Computed values

- bare Pnma-NiSi(010) (shortest cell edge along b), Cl atom (in Cl4Si2; bonded to Si; one of 2 alike) of reacted Si2Cl6 (split into Cl4Si2 (on Ni and Si) and 2 × Cl (on Si)), surface coverage 0.89 nm⁻²: r2SCAN+rVV10 (remark: the thin slab distorts; the surface is metastable, as it has a lower form; other products may be lower) d_Cl-Si 2.07 Å, vertical distance above the highest heavy atom of the adsorbate-free surface 3.6 Å
- bare Si(100) in the p(2×2) buckled-dimer reconstruction, Cl atom (in ClSi; bonded to Si) of reacted SiCl2 (split into ClSi (on Si) and Cl (on Si)), surface coverage 0.85 nm⁻²: r2SCAN+rVV10 (remark: other products may be lower) d_Cl-Si 2.07 Å, vertical distance above the highest heavy atom of the adsorbate-free surface 1.4 Å
- clean α-Al₂O₃(0001) surface, Cl atom (bonded to Si, and to Al of the surface; one of 2 alike) of intact adsorbed SiH2Cl2, surface coverage 0.73 nm⁻²: r2SCAN+rVV10 (remark: at best metastable, as a reacted form is lower) d_Cl-Si 2.09 Å, distance from adsorbate Cl to the bonded surface Al atom 2.57 Å, vertical distance above the highest heavy atom of the adsorbate-free surface 2.6 Å
- hydroxylated monoclinic HfO2(-111), with 2.3 terminal OH and 2.3 bridging OH per nm², Cl atom (in C3H7Cl2Si; bonded to Si; accepting an H bond from O) of reacted Si(nPr)Cl3 (split into C3H7Cl2Si (on Hf and O) and Cl (on Hf)), coverage 0.76 per nm²: r2SCAN+rVV10 (remark: other products may be lower) d_Cl-Si 2.08 Å, H···A contact length of the accepted hydrogen bond (D = O) 2.41 Å, vertical distance above the highest heavy atom of the adsorbate-free surface 2.3 Å
- pristine molybdenum (110) substrate, Cl atom (in ClSi; bonded to Si; one of 2 alike) of reacted Si2Cl6 (split into 2 × ClSi (on Mo) and 4 × Cl (on Mo)), surface coverage 0.89 nm⁻²: r2SCAN+rVV10 (remark: other products may be lower) d_Cl-Si 2.05 Å, vertical distance above the highest heavy atom of the adsorbate-free surface 3.9 Å
- pristine copper (111) substrate, Cl atom (in Cl2HSi; bonded to Si; one of 2 alike) of reacted SiHCl3 (split into Cl2HSi (on Cu) and Cl (on Cu)), surface coverage 1.14 nm⁻²: r2SCAN+rVV10 (remark: other products may be lower) d_Cl-Si 2.06 Å, vertical distance above the highest heavy atom of the adsorbate-free surface 3.4 Å
- amorphous SiO₂ surface with Si-CH₃ species at an areal density of 4.1 nm⁻², Cl atom (bonded to Si of the surface) of reacted SiCl4 (split into Cl3Si (on O) and Cl (on Si)), surface coverage 0.69 nm⁻²: r2SCAN+rVV10 (remark: one small patch, and a learned potential made the glass; other products may be lower) distance from adsorbate Cl to the bonded surface Si atom 2.03 Å, vertical distance above the highest heavy atom of the adsorbate-free surface 0.3 Å
- bare Ru(0001), Cl atom (in Cl2Si; bonded to Si) of reacted Si2Cl6 (split into ClSi (on Ru), 3 × Cl (on Ru) and Cl2Si (on Ru)), coverage 0.99 per nm²: r2SCAN+rVV10 (remark: other products may be lower) d_Cl-Si 2.06 Å, vertical distance above the highest heavy atom of the adsorbate-free surface 3.7 Å
- (0001)-oriented β-Si₃N₄ with surface concentrations of 6.0 × 10¹⁴ NH₂/cm² and 6.0 × 10¹⁴ NH/cm², Cl atom (in Cl2Si; bonded to Si; accepting 2 H bonds from N; one of 2 alike) of the adsorbed product of the step N-H* + N-SiCl3* → (N)2SiCl2* + HCl (earlier: SiCl4 binds at N-H and loses Cl as HCl), surface coverage 0.67 nm⁻²: r2SCAN+rVV10 (remark: the product may have lower forms) d_Cl-Si 2.08 Å, smallest hydrogen–acceptor separation in hydrogen bonds donated to this atom by nitrogen 2.48 Å, vertical distance above the highest heavy atom of the adsorbate-free surface 0.9 Å
- bare NiAl(110) surface, Cl atom (in C2H6ClSi; bonded to Si, and to Al of the surface) of reacted SiMe2Cl2 (split into C2H6ClSi (on Al and Ni) and Cl (on Al and Ni)), surface coverage 1.08 nm⁻²: r2SCAN+rVV10 (remark: other products may be lower) d_Cl-Si 2.24 Å, distance from adsorbate Cl to the bonded surface Al atom 2.46 Å, vertical distance above the highest heavy atom of the adsorbate-free surface 2.6 Å
- bare a-InGaZnO₄, Cl atom (in Cl5Si2; bonded to Si; one of 4 alike) of reacted Si2Cl6 (split into Cl5Si2 (on O and Zn) and Cl (on Ga)), surface coverage 0.86 nm⁻²: r2SCAN+rVV10 (remark: one small patch, and a learned potential made the glass; other products may be lower) d_Cl-Si 2.06 Å, vertical distance above the highest heavy atom of the adsorbate-free surface 0.7 Å
- bare RuAl(110) surface, Cl atom (bonded to Si; one of 2 alike) of intact adsorbed SiCl4, surface coverage 1.00 nm⁻²: r2SCAN+rVV10 (remark: at best metastable, as a reacted form is lower) d_Cl-Si 2.02 Å, vertical distance above the highest heavy atom of the adsorbate-free surface 5.5 Å
- clean CoSi₂(111) surface with Si–Co–Si trilayer termination, Cl atom (bonded to Si and Co of the surface) of reacted HfCl4 (split into Cl3Hf (on Co and Si) and Cl (on Co and Si)), surface coverage 0.91 nm⁻²: r2SCAN+rVV10 (remark: other products may be lower) distance from adsorbate Cl to the bonded surface Si atom 2.16 Å, distance from adsorbate Cl to the bonded surface Co atom 2.42 Å, vertical distance above the highest heavy atom of the adsorbate-free surface 1.6 Å
- pristine iridium (111) substrate, Cl atom (in Cl2Si; bonded to Si, and to Ir of the surface) of reacted SiH2Cl2 (split into Cl2Si (on Ir) and 2 × H (on Ir)), surface coverage 0.98 nm⁻²: r2SCAN+rVV10 (remark: other products may be lower) d_Cl-Si 2.14 Å, distance from adsorbate Cl to the bonded surface Ir atom 2.65 Å, vertical distance above the highest heavy atom of the adsorbate-free surface 2.7 Å